First-principles data

reaction MoHCp(CO)3* → MoHCp(CO)2* + CO* on Mo(110) precovered with 11.4 H per nm², in-plane cell area 1.75 nm²; rev-vdW-DF2 (remark: this method missed its lab check on clean surfaces' barriers; the saddle has no imaginary mode on a rigid slab; DFT didn't follow the whole path; the saddle is mainly another motion than the bond's breaking); transition-state level on the energy profile, with the gas-phase reactant as zero -4.49 eV; transition-state destabilization relative to the clean surface, both energies referenced to the gas (positive = less stable) 0.95 eV